Compound; Method; Remark; Result; expt.
cubic InSb(110) on a hexagonal InGaO3(10-12) substrate; r2SCAN+rVV10 with HSE06 band edges; -; "band offset VBM(InSb) − VBM(InGaO3) 3.41 eV; band offset CBM(InSb) − CBM(InGaO3) 0.204 eV"; -
tetragonal LaOF(001) on a tetragonal BaTiO3(100) substrate; r2SCAN+rVV10 with HSE06 band edges; -; "band offset VBM(LaOF) − VBM(BaTiO3) 0.803 eV; band offset CBM(LaOF) − CBM(BaTiO3) 3.91 eV"; -
cubic perovskite SrMnO3(111) on a hexagonal MoS2(0001) substrate; r2SCAN+rVV10 with HSE06 band edges; -; "band offset VBM(SrMnO3) − VBM(MoS2) -0.413 eV; band offset CBM(SrMnO3) − CBM(MoS2) 0.0913 eV"; -
rhombohedral Fe2O3(01-12) on a hexagonal MoS2(0001) substrate; r2SCAN+rVV10 with HSE06 band edges; -; "band offset VBM(Fe2O3) − VBM(MoS2) -0.992 eV; band offset CBM(Fe2O3) − CBM(MoS2) 1.01 eV"; -
rhombohedral CuGaO2(01-12) on a cubic InP(110) substrate, coincidence cell 2; r2SCAN+rVV10 with HSE06 band edges; -; "band offset VBM(CuGaO2) − VBM(InP) -0.127 eV; band offset CBM(CuGaO2) − CBM(InP) 0.931 eV"; -
tetragonal SrAu2O4(112) on a hexagonal BN(0001) substrate, coincidence cell 2; r2SCAN+rVV10 with HSE06 band edges; -; "band offset VBM(SrAu2O4) − VBM(BN) -0.604 eV; band offset CBM(SrAu2O4) − CBM(BN) -2.99 eV"; -
trigonal MgCl2(0001) on a cubic SrO(100) substrate; r2SCAN+rVV10 with HSE06 band edges; -; "band offset VBM(MgCl2) − VBM(SrO) -4.35 eV; band offset CBM(MgCl2) − CBM(SrO) -2.13 eV"; -
Fm-3m SnTe(111) on P63/mmc WSe2(0001); r2SCAN+rVV10 with HSE06 band edges; -; "band offset VBM(SnTe) − VBM(WSe2) 1.06 eV; band offset CBM(SnTe) − CBM(WSe2) -0.0980 eV"; -
I4/mmm Sr2ZnN2(001) on P63/mmc MoS2(0001); r2SCAN+rVV10 with HSE06 band edges; -; "band offset VBM(Sr2ZnN2) − VBM(MoS2) 0.691 eV; band offset CBM(Sr2ZnN2) − CBM(MoS2) 0.866 eV"; -
rhombohedral CaSnF6(01-12) on an orthorhombic ScAlN2(100) [wurtzite (11-20)] substrate; r2SCAN+rVV10 with HSE06 band edges; -; "band offset VBM(CaSnF6) − VBM(ScAlN2) -3.86 eV; band offset CBM(CaSnF6) − CBM(ScAlN2) -0.100 eV"; -
α-GaGeTe(0001) on a trigonal SiO2(10-10) substrate; r2SCAN+rVV10 with HSE06 band edges; -; "band offset VBM(GaGeTe) − VBM(SiO2) 4.21 eV; band offset CBM(GaGeTe) − CBM(SiO2) -2.85 eV"; -
α-GaGeTe(0001) on a trigonal BiPO4(0001) substrate; r2SCAN+rVV10 with HSE06 band edges; -; "band offset VBM(GaGeTe) − VBM(BiPO4) 3.12 eV; band offset CBM(GaGeTe) − CBM(BiPO4) -1.17 eV"; -
antiferroelectric PbZrO3(100) on a MgAgAs-type HoAuSn(110) substrate; r2SCAN+rVV10 with HSE06 band edges; 4f levels left out; "band offset VBM(PbZrO3) − VBM(HoAuSn) -2.11 eV; band offset CBM(PbZrO3) − CBM(HoAuSn) 1.38 eV"; -
R3m Sb2TeSe2(0001) on P42/nmc ZrO2(101); r2SCAN+rVV10 with HSE06 band edges; -; "band offset VBM(Sb2TeSe2) − VBM(ZrO2) 3.16 eV; band offset CBM(Sb2TeSe2) − CBM(ZrO2) -2.03 eV"; -
tetragonal InGaP2(112) [zincblende (110)] on a tetragonal Si3Ge(112) [diamond structure (110)] substrate; r2SCAN+rVV10 with HSE06 band edges; -; "band offset VBM(InGaP2) − VBM(Si3Ge) -0.465 eV; band offset CBM(InGaP2) − CBM(Si3Ge) 0.490 eV"; -
orthorhombic Li2PdO2(001) on a trigonal SiO2(01-11) substrate; r2SCAN+rVV10 with HSE06 band edges; -; "band offset VBM(Li2PdO2) − VBM(SiO2) 3.48 eV; band offset CBM(Li2PdO2) − CBM(SiO2) -1.14 eV"; -
cubic CaO(100) on a cubic CaTe(100) substrate; r2SCAN+rVV10 with HSE06 band edges; -; "band offset VBM(CaO) − VBM(CaTe) -1.86 eV; band offset CBM(CaO) − CBM(CaTe) 1.43 eV"; -
cubic RbBr(110) on a cubic Ba2MgWO6(110) substrate; r2SCAN+rVV10 with HSE06 band edges; -; "band offset VBM(RbBr) − VBM(Ba2MgWO6) -0.732 eV; band offset CBM(RbBr) − CBM(Ba2MgWO6) 0.339 eV"; -
anti-Ruddlesden-Popper Na4OI2(001) on a cubic antiperovskite Sr3BiN(100) substrate; r2SCAN+rVV10 with HSE06 band edges; -; "band offset VBM(Na4OI2) − VBM(Sr3BiN) -2.90 eV; band offset CBM(Na4OI2) − CBM(Sr3BiN) 0.101 eV"; -
tetragonal K2HgO2(001) on a cubic Ge(100) substrate, coincidence cell 3; r2SCAN+rVV10 with HSE06 band edges; -; "band offset VBM(K2HgO2) − VBM(Ge) -2.40 eV; band offset CBM(K2HgO2) − CBM(Ge) 0.213 eV"; -
cubic Si(110) on a cubic LaAlO3(110) substrate; r2SCAN+rVV10 with HSE06 band edges; -; "band offset VBM(Si) − VBM(LaAlO3) 4.40 eV; band offset CBM(Si) − CBM(LaAlO3) 0.644 eV"; "the interface of LaAlO3 with Si: conduction band offset = 2.4 eV (LaAlO3's edge is the higher); the interface of Si with LaAlO3 (amorphous): valence band offset = 3.2 eV (Si's edge is the higher)"
cubic NaBr(100) on a cubic GaAs(100) substrate, coincidence cell 2; r2SCAN+rVV10 with HSE06 band edges; -; "band offset VBM(NaBr) − VBM(GaAs) -2.70 eV; band offset CBM(NaBr) − CBM(GaAs) 1.33 eV"; -
rhombohedral CdCN2(11-20) on a rhombohedral BaGeF6(11-20) substrate; r2SCAN+rVV10 with HSE06 band edges; -; "band offset VBM(CdCN2) − VBM(BaGeF6) 4.80 eV; band offset CBM(CdCN2) − CBM(BaGeF6) -0.161 eV"; -
cubic SrN2O6(100) on a tetragonal XeIF7(001) substrate; r2SCAN+rVV10 with HSE06 band edges; -; "band offset VBM(SrN2O6) − VBM(XeIF7) 1.41 eV; band offset CBM(SrN2O6) − CBM(XeIF7) 2.49 eV"; -
cubic CuBr(110) on an orthorhombic Au2O3(110) substrate; r2SCAN+rVV10 with HSE06 band edges; -; "band offset VBM(CuBr) − VBM(Au2O3) 0.420 eV; band offset CBM(CuBr) − CBM(Au2O3) 0.107 eV"; -
orthorhombic MoO3(100) on a cubic SrF2(111) substrate; r2SCAN+rVV10 with HSE06 band edges; -; "band offset VBM(MoO3) − VBM(SrF2) -0.0941 eV; band offset CBM(MoO3) − CBM(SrF2) -5.96 eV"; -
orthorhombic HfGeTe4(010) on a cubic CdTe(110) substrate; r2SCAN+rVV10 with HSE06 band edges; -; "band offset VBM(HfGeTe4) − VBM(CdTe) 0.855 eV; band offset CBM(HfGeTe4) − CBM(CdTe) 0.215 eV"; -
R-3m RbErO2(0001) on I41/amd ScVO4(100); r2SCAN+rVV10 with HSE06 band edges; 4f levels left out; "band offset VBM(RbErO2) − VBM(ScVO4) 3.05 eV; band offset CBM(RbErO2) − CBM(ScVO4) 4.00 eV"; -
tetragonal Ga2AsP(112) [zincblende (110)] on a pyrochlore-type La2Zr2O7(110) substrate; r2SCAN+rVV10 with HSE06 band edges; -; "band offset VBM(Ga2AsP) − VBM(La2Zr2O7) 2.95 eV; band offset CBM(Ga2AsP) − CBM(La2Zr2O7) -0.833 eV"; -
cubic InSb(110) on an orthorhombic GdScO3(001) substrate; r2SCAN+rVV10 with HSE06 band edges; 4f levels left out; "band offset VBM(InSb) − VBM(GdScO3) 2.89 eV; band offset CBM(InSb) − CBM(GdScO3) -3.30 eV"; -
orthorhombic ScAlN2(010) [wurtzite (10-10)] on a rhombohedral Al2O3(01-12) substrate; r2SCAN+rVV10 with HSE06 band edges; -; "band offset VBM(ScAlN2) − VBM(Al2O3) 1.92 eV; band offset CBM(ScAlN2) − CBM(Al2O3) -2.07 eV"; -
orthorhombic SrV2O6(001) on a t-ZrO2(101) substrate, coincidence cell 2; r2SCAN+rVV10 with HSE06 band edges; -; "band offset VBM(SrV2O6) − VBM(ZrO2) -0.138 eV; band offset CBM(SrV2O6) − CBM(ZrO2) -1.62 eV"; -